Formula; Symmetry; Method; Remark; Theoretical optical band gap (G0W0-BSE) [eV]; Lowest direct excitonic transition energy from G₀W₀ and the Bethe–Salpeter equation [eV]
CdGaAlS4; I-4; G0W0 with the Wannier-Mott model (from r²SCAN); with the binding by the Wannier-Mott model; 3.96; 3.98